| crystal | symmetry | case | theory | result |
|---|---|---|---|---|
| Ag2HgSiTe4 | I-4, no. 82 | - | r2SCAN meta-GGA | rigidity modulus 14 GPa; elastic modulus (E) 39 GPa |
| Ga2AlPSe3 | Cm, no. 8 | - | AFQMC on cohesion (with the RPA's size correction) | E_coh (AFQMC) 3.732 eV/atom; proportion of the cohesion energy arising from correlation effects 42 % |
| RbLiTe | P4/nmm, no. 129 | - | HSE06 hybrid DFT | calculated VBM–CBM gap 3.16 eV |
| CaPd2Si2 | I4/mmm, no. 139 | - | r2SCAN meta-GGA | heat of formation -0.81 eV/atom |
| Li8Fe4O11 | P1 | - | r2SCAN meta-GGA | average volume per atom 9.1 Å^3/atom |
| orthorhombic strontium digermanide | - | (001) surface | r2SCAN meta-GGA | surface formation energy 0.49 J m-2 |
| RuNbO4 | I41md | - | PBEsol+DMFT at 600 K | smaller of the magnetic-ion shares of the valence and conduction band edge states in DMFT, taken as 0 when no gap exists or a wide band sets it 0.00 % |
| Ti2NbTl | Cmcm, no. 63 | (110) surface | r2SCAN meta-GGA | surface formation energy 1.55 J m-2 |
| CuP4Se4I | Cmce, no. 64 | - | r2SCAN+rVV10 | rigidity modulus 12 GPa; elastic modulus (E) 27 GPa |
| SrPd3O6 | Cmmm, no. 65 | - | r2SCAN meta-GGA | heat of formation -1.09 eV/atom |
| ScNi5 | P6/mmm | (21-31) surface | r2SCAN meta-GGA | E_vac − E_F 4.36 eV |
| MgRh2Ge | Fm-3m | - | r2SCAN meta-GGA | calculated VBM–CBM gap 0.00 eV |
| Ti2Co3Sn2 | R3m, no. 160 | - | r2SCAN meta-GGA | heat of formation -0.35 eV/atom |
| lanthanum zirconium oxide | Fd-3m, no. 227 | - | r2SCANh | magnetization M 0.00 μ_B/atom |
| ZrTaN3 | Ibca, no. 73 | - | r2SCAN meta-GGA | average volume per atom 12.3 Å^3/atom |
| SrLaTe2 | P-3m1 | - | r2SCAN meta-GGA | rigidity modulus 23 GPa; elastic modulus (E) 60 GPa |